Calculated properties

optB88-vdW predicts that rhombohedral Ba2AuAl2 (space group R-3m) (remark: doubtful) has a near-Fermi-level density of states (DOS, window half-width ≈ 0.2 eV) of 0.783 states/eV per atom.